We ran LDA on the (100) surface of GaAl (C2/m) (9.5 Å film) (remark: doubtful) and found that its density of electronic states g(E) within roughly 0.2 eV on either side of the Fermi level is 0.447 states/eV per atom.